Computed values

At the r2SCAN level, Ga₂Pu (space group P6/mmm) shows a per-atom electron population of the occupied Pu(6d) states of 2.2, a DOS-weighted average of E − EF over occupied Pu 6d states of -2.52 eV, a per-atom electron population of the occupied Pu(5f) states of 5.3, a DOS-weighted average of E − EF over occupied Pu 5f states of -1.13 eV, a per-atom electron population of the occupied Ga(4s) states of 0.9 and a DOS-weighted average of E − EF over occupied Ga 4s states of -6.88 eV.

At the r2SCAN level, CaBi3O6 (space group R-3) shows a per-atom electron population of the occupied Bi(6s) states of 1.7, a DOS-weighted average of E − EF over occupied Bi 6s states of -8.77 eV, a per-atom electron population of the occupied Bi(6p) states of 1.3, a DOS-weighted average of E − EF over occupied Bi 6p states of -4.22 eV, a per-atom electron population of the occupied O(2p) states of 5.0 and a DOS-weighted average of E − EF over occupied O 2p states of -2.92 eV.

At the r2SCAN+rVV10 level, Fr2KGdI6 (space group Fm-3m) shows a per-atom electron population of the occupied K(3p) states of 6.0, a VBM-referenced center of mass of the occupied K 3p partial DOS of -12.55 eV, a per-atom electron population of the occupied Gd(5d) states of 1.8, a per-atom electron population of the occupied Gd(4f) states of 7.1, a VBM-referenced center of mass of the occupied Gd 4f partial DOS of -4.27 eV and a per-atom electron population of the occupied I(5p) states of 5.5.

According to r2SCAN, Bi2O2Te (space group I4/mmm) has a per-atom electron population of the occupied Bi(6s) states of 1.8, a VBM-referenced center of mass of the occupied Bi 6s partial DOS of -10.36 eV, a per-atom electron population of the occupied Bi(6p) states of 1.6, a VBM-referenced center of mass of the occupied Bi 6p partial DOS of -4.83 eV, a per-atom electron population of the occupied O(2p) states of 4.9 and a VBM-referenced center of mass of the occupied O 2p partial DOS of -4.53 eV.

At the r2SCAN level, HgAu₂Th (space group Fm3̄m) shows a per-atom electron population of the occupied Hg(5d) states of 9.9 and a DOS-weighted average of E − EF over occupied Hg 5d states of -7.66 eV.

At the r2SCAN level, Ca2InNbO6 (space group P21/c) shows a per-atom electron population of the occupied O(2p) states of 5.1 and a VBM-referenced center of mass of the occupied O 2p partial DOS of -1.59 eV.

At the r2SCAN level, HgGaAlS4 (space group I-4) shows a per-atom electron population of the occupied Hg(5d) states of 9.9, a VBM-referenced center of mass of the occupied Hg 5d partial DOS of -5.84 eV, a per-atom electron population of the occupied Ga(4s) states of 0.9, a VBM-referenced center of mass of the occupied Ga 4s partial DOS of -7.31 eV, a per-atom electron population of the occupied Ga(4p) states of 1.7 and a per-atom electron population of the occupied Al(3p) states of 1.6.

At the r2SCAN+rVV10 level, C₈H₁₁ClN₄S (space group P1̄) shows a per-atom electron population of the occupied C(2p) states of 2.6, a VBM-referenced center of mass of the occupied C 2p partial DOS of -5.74 eV, a per-atom electron population of the occupied H(1s) states of 0.7, a VBM-referenced center of mass of the occupied H 1s partial DOS of -5.75 eV, a per-atom electron population of the occupied N(2p) states of 3.4 and a VBM-referenced center of mass of the occupied N 2p partial DOS of -4.08 eV.

According to r2SCAN, AgScLa₂ (space group Imm2) has a per-atom electron population of the occupied La(5d) states of 2.5, a DOS-weighted average of E − EF over occupied La 5d states of -1.05 eV, a per-atom electron population of the occupied La(4f) states of 0.1, a DOS-weighted average of E − EF over occupied La 4f states of -0.69 eV, a per-atom electron population of the occupied Sc(3d) states of 1.6 and a DOS-weighted average of E − EF over occupied Sc 3d states of -0.81 eV.

At the r2SCAN level, niobium germanium carbide MAX phase shows a per-atom electron population of the occupied Nb(4d) states of 4.1, a DOS-weighted average of E − EF over occupied Nb 4d states of -3.37 eV, a per-atom electron population of the occupied Ge(4s) states of 1.3, a DOS-weighted average of E − EF over occupied Ge 4s states of -9.02 eV, a per-atom electron population of the occupied Ge(4p) states of 2.8 and a DOS-weighted average of E − EF over occupied Ge 4p states of -3.20 eV.

According to r2SCAN, Au₂Pd₃Sb₂ (space group C2/m) has a per-atom electron population of the occupied Sb(5p) states of 3.3 and a DOS-weighted average of E − EF over occupied Sb 5p states of -4.24 eV.

At the r2SCAN+U level, Ba2PaPuO6 (space group P21/c) shows a per-atom electron population of the occupied Ba(5p) states of 5.9, a VBM-referenced center of mass of the occupied Ba 5p partial DOS of -13.10 eV, a per-atom electron population of the occupied Pa(6d) states of 1.6, a VBM-referenced center of mass of the occupied Pa 6d partial DOS of -4.80 eV, a per-atom electron population of the occupied Pa(5f) states of 1.5 and a VBM-referenced center of mass of the occupied Pa 5f partial DOS of -3.65 eV.